Computed values

Within mBEEF, tetragonal YScRh2Te2 (yttrium scandium rhodium telluride) (P-4m2) is found to have a ΔH_mix relative to ScRhTe (F-43m) and YRhTe (F-43m) of 11.97 meV/atom. A N-on-O substitution (N_O) (site 2 of 3) in monoclinic Ba2Ir3O8 (barium iridium oxide) (C2/m) (1 in 16) was studied in r²SCAN, where its substitutional energy equals 2.6 eV. Within GGA-PBEsol, an Au-on-Cu substitution (Au_Cu) in K2NaCuF6 elpasolite (1 in 4) is found to have a substitutional energy of 2.5 eV. A neutral Rh-on-Al antisite defect (Rh_Al) in trigonal Hf3Rh2PdAl3 intermetallic (P31m) (27-atom cell, from the pure elements) was studied in r²SCAN, where its E_f equals 0.5 eV. A neutral missing Sr atom (V_Sr) in tetragonal SrMg8Zn4 intermetallic (I4/mmm) (52-atom cell, from the pure elements) was studied in PET-OMat-S (machine-learned potential), where its E_f equals 1.8 eV. Within r²SCAN, K2SCl6 (Fm-3m) is found to have a volume of 26 Å^3/atom. Within SOGGA, a Co-on-Ni substitution (Co_Ni) in cubic ScNi4Cd intermetallic (F-43m) (1 in 16) is found to have a density of states within about 0.4 eV of the Fermi energy of 0.889 states/eV per atom, a spin polarization near the Fermi level of -7.23 %, a net magnetic moment of the simulation cell (spin only) of 0.871 Bohr magnetons and a largest single-site spin moment (m_max) of 0.673 Bohr magnetons. Within HSE, a (101)-oriented tetragonal ordered Ba2As0.5P0.5 surface (P4/mmm) (17.6 Å film) is found to have an E_vac − E_F of 1.9 eV. Within r²SCAN, the (110) surface of tetragonal TiAgCuAl intermetallic (P4mm) (6.0 Å film) is found to have an E_vac − E_F of 4.2 eV. The (110) surface of PuTe (Fm-3m) (8.7 Å film) was studied in HSEsol, where its largest single-site spin moment (m_max) equals 5.523 Bohr magnetons. Within HSE, the (10-10) surface of trigonal HfNiAuAl intermetallic (P-3m1) (7.3 Å film) (remark: doubtful: it includes the strain energy of another functional's geometry) is found to have a surface formation energy of 2.2 J/m². orthorhombic Fe2CoNiGe8 (iron cobalt nickel germanide) (Immm) was studied in optB88-vdW (remark: doubtful: it includes the strain energy of another functional's geometry), where its formation energy from the elements equals -0.1 eV atom⁻¹.